Computed values

DFT (r2SCAN) run on CaScSe2 (P4/nmm) finished: density of electronic states at εF = 0.35 per eV per atom
r2SCAN+rVV10 run on cubic As5Se8 (F-43m) finished: density of electronic states at εF = 0.28 per eV per atom
DFT (r2SCAN) run on Mg13Ga2 (P-1) finished: density of electronic states at εF = 0.36 per eV per atom
DFT (r2SCAN) run on orthorhombic Ba3In2Sn9 (Immm) finished: density of electronic states at εF = 0.37 per eV per atom
DFT (r2SCAN) run on monoclinic Sr2Pd6InSb (C2/m) finished: density of electronic states at εF = 0.46 per eV per atom
DFT (r2SCAN) run on Mg3CuAg4 (I4/mmm) finished: density of electronic states at εF = 0.28 per eV per atom
DFT (r2SCAN) run on orthorhombic Sr3Ag3Au8 (Immm) finished: density of electronic states at εF = 0.27 per eV per atom
DFT (r2SCAN) run on tetragonal CaRhGe3 (I4mm) finished: density of electronic states at εF = 0.33 per eV per atom
r2SCAN+U run on cubic CuRuO3 (Im-3) finished: density of electronic states at εF = 0.26 per eV per atom
DFT (r2SCAN) run on tetragonal Y5AgAu2 (I4/mcm) finished: density of electronic states at εF = 0.91 per eV per atom
DFT (r2SCAN) run on monoclinic Sr2Rh2Al (C2/c) finished: density of electronic states at εF = 0.39 per eV per atom
DFT (r2SCAN) run on hexagonal LaIr4Ga (P6/mmm) finished: density of electronic states at εF = 0.60 per eV per atom
DFT (r2SCAN) run on orthorhombic ZrTaAl (Imma) finished: density of electronic states at εF = 0.93 per eV per atom
DFT (r2SCAN) run on orthorhombic Ni4PtZn3 (Pmma) finished: density of electronic states at εF = 0.70 per eV per atom
DFT (r2SCAN) run on monoclinic AuSc6Se5 (C2/m) finished: density of electronic states at εF = 0.33 per eV per atom
DFT (r2SCAN) run on rhombohedral NpCo2 (R3m) finished: density of electronic states at εF = 1.23 per eV per atom